Computed values

LuAu2 (I4/mmm) | r2SCAN | shortest Au–Au bond length 2.93 Å | closest Lu–Au contact distance 2.97 Å
KTi4Cl11 (P1) | r2SCAN+U | closest Ti–Cl contact distance 2.39 Å | closest K–Cl contact distance 3.36 Å
YScCu2Ga2 (P-3m1) | r2SCAN | closest Cu–Ga contact distance 2.46 Å | closest Sc–Cu contact distance 2.83 Å | closest Y–Ga contact distance 3.13 Å
Ba12In3O4 (Im-3) | r2SCAN+rVV10 | closest Ba–O contact distance 2.75 Å | closest Ba–In contact distance 3.70 Å
TlNpVCl6 (P-31c) | r2SCAN+U+rVV10 | closest V–Cl contact distance 2.50 Å | closest Np–Cl contact distance 2.75 Å | closest Tl–Cl contact distance 3.14 Å
TiIr (Amm2) | r2SCAN | closest Ti–Ir contact distance 2.59 Å
Li3MnNbO6 (C2) | r2SCAN+U | closest Mn–O contact distance 1.89 Å | closest Li–O contact distance 1.94 Å | closest Nb–O contact distance 1.98 Å
TiNbMoGa (P4mm) | r2SCAN | closest Ti–Mo contact distance 2.74 Å | closest Nb–Mo contact distance 2.75 Å | closest Ti–Ga contact distance 2.76 Å
PrCm5N6 (C2/m) | r2SCAN | Cm–N nearest-neighbor distance 2.48 Å | closest Pr–N contact distance 2.57 Å
CaNi4SbP2 (P4/mmm) | r2SCAN | closest Ni–P contact distance 2.23 Å | closest Ni–Sb contact distance 2.54 Å | closest Ca–Ni contact distance 2.98 Å
C5H5CuN3O6 (C2/c) | r2SCAN+rVV10 | closest O–H contact distance 0.98 Å | closest C–H contact distance 1.08 Å | closest C–O contact distance 1.23 Å | closest O–N contact distance 1.23 Å | closest C–N contact distance 1.33 Å | closest Cu–O contact distance 1.97 Å
BaSrAuIn (Amm2) | r2SCAN | closest Au–In contact distance 2.90 Å | closest Sr–Au contact distance 3.32 Å | closest Ba–In contact distance 3.51 Å
GdZnGa (P63/mmc) | r2SCAN | closest Zn–Ga contact distance 2.54 Å | closest Gd–Ga contact distance 3.13 Å
CsNiRuCl6 (P312) | r2SCAN+U+rVV10 | closest Ru–Cl contact distance 2.37 Å | closest Ni–Cl contact distance 2.41 Å | closest Cs–Cl contact distance 3.41 Å
Sc6CoRu (I4/mmm) | r2SCAN | closest Sc–Co contact distance 2.75 Å | closest Sc–Ru contact distance 2.75 Å | shortest Sc–Sc bond length 3.02 Å
Mg3Bi (Pm-3m) | r2SCAN | closest Mg–Bi contact distance 3.24 Å | shortest Mg–Mg bond length 3.24 Å
C24H32N10NiO10 (P-1) | r2SCAN+rVV10 | closest O–H contact distance 0.98 Å | closest N–H contact distance 1.04 Å | closest C–H contact distance 1.07 Å | closest C–O contact distance 1.26 Å | closest C–N contact distance 1.33 Å | shortest C–C bond length 1.37 Å
La2Pd2Ga (Immm) | r2SCAN | closest Pd–Ga contact distance 2.73 Å | closest La–Pd contact distance 3.00 Å
Pd2TeSe2 (P21/m) | r2SCAN | shortest Se–Se bond length 2.50 Å | closest Pd–Se contact distance 2.54 Å | closest Pd–Te contact distance 2.66 Å
C26H30N4S4 (P-1) | r2SCAN+rVV10 | closest C–H contact distance 1.08 Å | closest C–N contact distance 1.30 Å | shortest C–C bond length 1.37 Å | closest C–S contact distance 1.71 Å
Ni13In9 (C2/m) | r2SCAN | closest Ni–In contact distance 2.51 Å | shortest Ni–Ni bond length 2.60 Å
Ag3Au12Zn (P4/mmm) | r2SCAN | shortest Au–Au bond length 2.85 Å | closest Au–Zn contact distance 2.85 Å | closest Ag–Au contact distance 2.90 Å
C14H12MnN6O6 (P21/c) | r2SCAN+rVV10 | closest Mn–O contact distance 2.16 Å
RbBePuSe3 (P21/m) | r2SCAN+rVV10 | closest Be–Se contact distance 2.18 Å | closest Pu–Se contact distance 2.88 Å | closest Rb–Se contact distance 3.42 Å
FePtCl6 (C2/c) | r2SCAN+U+rVV10 | closest Pt–Cl contact distance 2.33 Å | closest Fe–Cl contact distance 2.46 Å
VCrAlC (P-3m1) | r2SCAN | closest Cr–C contact distance 1.98 Å | closest V–C contact distance 2.01 Å | closest Cr–Al contact distance 2.69 Å
Pd8Sb (I4/mmm) | r2SCAN | shortest Pd–Pd bond length 2.76 Å | closest Pd–Sb contact distance 2.78 Å
Ti2PtAl (Immm) | r2SCAN | closest Ti–Pt contact distance 2.74 Å | closest Pt–Al contact distance 2.75 Å
monoclinic CsHSO4 | r2SCAN | closest H–O contact distance 1.01 Å | closest S–O contact distance 1.44 Å | closest Cs–O contact distance 3.13 Å
CePtAl2 (Cmcm) | r2SCAN | closest Pt–Al contact distance 2.54 Å | closest Ce–Pt contact distance 3.06 Å
RbSnMoF6 (Imma) | r2SCAN+U | closest Mo–F contact distance 2.05 Å | closest Sn–F contact distance 2.32 Å | closest Rb–F contact distance 3.02 Å
Na2LiCeCl6 (P21/c) | r2SCAN+U | closest Li–Cl contact distance 2.53 Å | closest Ce–Cl contact distance 2.75 Å | closest Na–Cl contact distance 2.82 Å